DFT results

compound; space group; case; functional; remark; result
hexagonal BN; -; biaxially strained by +2.4% in the (0001) plane, cell otherwise fixed; r2SCAN+rVV10; -; "average nearest-neighbor distance 1.479 Å; minimum first-shell distance around N 1.479 Å; maximum distance from N to its first-shell neighbors 1.479 Å"
tetragonal Pd₅MgTe; No. 123; -; PBEsol; without LO-TO splitting; highest phonon wavenumber at q = 0 (without LO–TO splitting) 268 cm-1